Computed values

compound, symmetry, theory, net magnetic moment [μB/atom]
La5Ni2Al3, Cmcm, r²SCAN, 0.00
NaBaNb2O6, Fm-3m, r²SCAN, 0.00